| Formula | Space group | Case | Theory | Remark | Result |
|---|---|---|---|---|---|
| Pd<sub>3</sub>Cu<sub>7</sub> | C2/m, #12 | uniaxial strain ∥ [001]: +2.4% | LDA | - | N(E) within ~0.2 eV of E<sub>F</sub> 0.324 states/eV per atom |
| SrAg<sub>2</sub>GeSi | I4mm, #107 | - | MS-PBEl | - | N(E) within ~0.2 eV of E<sub>F</sub> 0.298 states/eV per atom |
| Ti<sub>3</sub>Sn | Pm-3m, #221 | +0.8% (001) biaxial strain | HSE12s | doubtful: the average over energy may be far from the value at the Fermi level itself, and can even change the other way | N(E) within ~0.2 eV of E<sub>F</sub> 0.881 states/eV per atom |
| Au<sub>2</sub>In<sub>2</sub>Sb | P3m1, #156 | external pressure of 1 GPa | PBEsol | - | N(E) within ~0.2 eV of E<sub>F</sub> 0.397 states/eV per atom |
| VGe<sub>2</sub> | P6<sub>2</sub>22, #180 | +3.6% (11-20) biaxial strain | revTPSS | - | N(E) within ~0.2 eV of E<sub>F</sub> 0.683 states/eV per atom |
| NbCu<sub>2</sub> | I4/mmm, #139 | - | r2SCAN | - | N(E) within ~0.2 eV of E<sub>F</sub> 0.701 states/eV per atom; mean Fermi velocity ⟨v<sub>F</sub>⟩ 5.765 10⁵ m/s; Hill-averaged shear modulus G<sub>H</sub> 56.59 GPa; Young's modulus (Voigt–Reuss–Hill average) 152.6 GPa; second-order elastic constant C<sub>11</sub> 225.7 GPa; second-order elastic constant C<sub>12</sub> 136.1 GPa |
| MnFe<sub>2</sub> | Cmcm, #63 | - | MS-PBEl | - | N(E) within ~0.2 eV of E<sub>F</sub> 1.137 states/eV per atom |
| Ir<sub>2</sub>Si | Fm-3m, #225 | - | r2SCAN | - | N(E) within ~0.2 eV of E<sub>F</sub> 0.799 states/eV per atom; mean Fermi velocity ⟨v<sub>F</sub>⟩ 6.686 10⁵ m/s; Hill-averaged shear modulus G<sub>H</sub> 71.06 GPa; Young's modulus (Voigt–Reuss–Hill average) 196.4 GPa; Poisson's ratio ν<sub>H</sub> in the Hill approximation 0.382; speed of sound (longitudinal, polycrystalline) 4.904 km/s |
| Al2B2P3N | P3m1 | - | LDA | - | N(E) within ~0.2 eV of E<sub>F</sub> 0.123 states/eV per atom |
| TaMnPd<sub>6</sub> | P4/mmm, #123 | - | r²SCAN-L | - | N(E) within ~0.2 eV of E<sub>F</sub> 0.273 states/eV per atom; electron spin polarization in an energy window around E<sub>F</sub> 27.80 %; highest spin moment of any atom 4.103 Bohr magnetons |
| RuN<sub>4</sub> | P-1, #2 | - | r²SCAN+D3(BJ) | doubtful: the average over energy may be far from the value at the Fermi level itself, and can even change the other way | N(E) within ~0.2 eV of E<sub>F</sub> 0.266 states/eV per atom |
| Nb4W2Ta3 | P-3m1 | - | PBEsol | doubtful | N(E) within ~0.2 eV of E<sub>F</sub> 0.982 states/eV per atom |
| Ti<sub>5</sub>MoRu<sub>4</sub> | P4/mmm, #123 | - | PBEsol | - | N(E) within ~0.2 eV of E<sub>F</sub> 0.545 states/eV per atom; Hill-averaged shear modulus G<sub>H</sub> 97.29 GPa; Young's modulus (Voigt–Reuss–Hill average) 254.8 GPa; second-order elastic constant C<sub>11</sub> 392.6 GPa; second-order elastic constant C<sub>12</sub> 154.2 GPa; second-order elastic constant C<sub>13</sub> 128.4 GPa |
| Sn<sub>3</sub>Ga | Pm-3m, #221 | - | vdW-DF3-opt1 | - | N(E) within ~0.2 eV of E<sub>F</sub> 0.551 states/eV per atom |
| TiGa7 | Fm-3m | - | PBEsol+SOC | - | N(E) within ~0.2 eV of E<sub>F</sub> 0.527 states/eV per atom |
| Nb2BiS6 | C2/m | - | LDA | - | N(E) within ~0.2 eV of E<sub>F</sub> 0.184 states/eV per atom |
| Pd<sub>2</sub>PtC<sub>2</sub> | C2, #5 | lattice fixed to that of Pd<sub>2</sub>PtB<sub>2</sub> | HSE06 | - | N(E) within ~0.2 eV of E<sub>F</sub> 0.255 states/eV per atom |
| RuNi<sub>3</sub>Cu<sub>4</sub> | Cmm2, #35 | shear strain of +1.12% between the [010] and [100] directions | PBEsol | - | N(E) within ~0.2 eV of E<sub>F</sub> 1.214 states/eV per atom; electron spin polarization in an energy window around E<sub>F</sub> -28.29 %; highest spin moment of any atom 0.324 Bohr magnetons; strain energy per atom 0.565 meV/atom; stress in shear 1.425 GPa |
| TaPt<sub>2</sub>Ni | I4/mmm, #139 | - | HISS+SOC | - | N(E) within ~0.2 eV of E<sub>F</sub> 0.288 states/eV per atom; mean Fermi velocity ⟨v<sub>F</sub>⟩ 7.173 10⁵ m/s; total-energy difference E − E_Pmmn -6.26 meV/atom |
| Hf2W7 | P-3m1 | - | PBEsol | - | N(E) within ~0.2 eV of E<sub>F</sub> 0.662 states/eV per atom |
| ZrTi<sub>4</sub>Ir | C2/m, #12 | +2.25% (001) biaxial strain | LDA | - | N(E) within ~0.2 eV of E<sub>F</sub> 1.190 states/eV per atom |
| TaS<sub>2</sub> | - | free-standing 2D crystal | PBEsol | - | N(E) within ~0.2 eV of E<sub>F</sub> 0.509 states/eV per atom |
| Hf<sub>2</sub>Ti<sub>4</sub>NiSb | Pm, #6 | +1.6% biaxial (100) strain at constant perpendicular cell length | PBEsol | - | N(E) within ~0.2 eV of E<sub>F</sub> 1.020 states/eV per atom; strain energy per atom 8.042 meV/atom; half-trace of the in-plane stress tensor (compression negative) 4.489 GPa |
| BaVCoP<sub>2</sub> | I-4m2, #119 | lattice fixed to that of SrVCoP<sub>2</sub> | MS-B86bl | - | N(E) within ~0.2 eV of E<sub>F</sub> 0.679 states/eV per atom; electron spin polarization in an energy window around E<sub>F</sub> -10.31 %; highest spin moment of any atom 1.166 Bohr magnetons |